At the hybrid DFT (HSE06) level, AgBiF4 in #123 shows a calculated VBM–CBM gap of 3.95 eV. According to hybrid DFT (HSE06), Ir2CoPt in R3m has a calculated VBM–CBM gap of 0.00 eV.